Simulation summary

Crystal, Symmetry, System, Theory, Calculated E_g [eV]
Al2 Co2 Pb1, P3̄m1, -, r2SCAN-L, 0.00
Pb2 Sr1 Te3, P3̄m1, -, LDA, 1.10
Au2 Cu1 In4, C2/m, at a pressure of 1 GPa, PBEsol, 0.00
Al1 Cu2 Fe1 O4, P3̄m1, -, WC, 0.00